[DFT (LDA)] La,H-codoped polar orthorhombic HfO2 (Pca2₁) with La on 3.12% of cation sites and H on 1.56% of anion sites, fully relaxed (zero stress), one Hf31LaO63H SQS realization, single ferroelectric domain, Voigt axes 1 ∥ long lattice vector and 3 ∥ P counted from fluorite (remark: not checked against measurements): piezoelectric constant d33 = -2.7 pm/V, piezoelectric constant d31 = -1.6 pm/V, piezoelectric constant d32 = -1.8 pm/V, piezoelectric constant d15 = -1.7 pm/V, piezoelectric constant d24 = 7.0 pm/V, piezoelectric constant d33,f of a clamped film (along c) = -3.83 pm/V
[DFT (PBEsol)] Sn at the bcc W Σ5 (210)[001] symmetric tilt GB, one segregated atom for every 0.90 nm² of boundary (remark: only its sign in r2SCAN was checked against measurements): Rice-Wang change in the work of separation per solute atom (negative if embrittling) (solute left where the cleavage finds it) = -1.71 eV